DFT results

At the r²SCAN+rVV10 level, a polar o-phase (Pca21) Hf₀.₅Zr₀.₅O₂ (101) film with 8 layers of metal ions and vacuum on both sides (3 OH⁻ attached to the positive polar surface and 3 H⁺ to the negative one per 74 Å², 1×2 in-plane supercell, polar c axis, Hf planes alternating with Zr planes) (remark: not checked against measurements) shows a mean bond length of O bound to 2 cations (at the polarization's positive face) of 2.02 Å, a mean Bader charge of O bound to 2 cations (at the polarization's positive face) of -1.28 e, a mean bond length of O bound to 3 cations (at the polarization's positive face) of 2.18 Å, a mean Bader charge of O bound to 3 cations (at the polarization's positive face) of -1.32 e, a mean bond length of OH bound to 2 cations (at the polarization's positive face) of 2.22 Å and a mean Bader charge of OH bound to 2 cations (at the polarization's positive face) of -0.70 e. According to r²SCAN+rVV10, an unsupported (011) thin film of polar orthorhombic HfO₂ (space group Pmn21) with a thickness of 5 metal-atom layers (indexed on a 3.4 × 5.1 × 3.8 Å cell, 1×2 cell, with 1 × (O²⁻ added on the positive face and O²⁻ taken off on the negative face) per 87 Å² cell) (remark: not checked against measurements; it may have no barrier to the lower form; only metastable) has a mean bond length of O bound to 2 cations (at the polarization's negative face) of 1.98 Å, a mean Bader charge of O bound to 2 cations (at the polarization's negative face) of -1.26 e, a mean bond length of O bound to 3 cations (at the polarization's negative face) of 2.14 Å, a mean Bader charge of O bound to 3 cations (at the polarization's negative face) of -1.32 e, a mean bond length of O bound to 4 cations (at the polarization's negative face) of 2.18 Å and a mean Bader charge of O bound to 4 cations (at the polarization's negative face) of -1.33 e.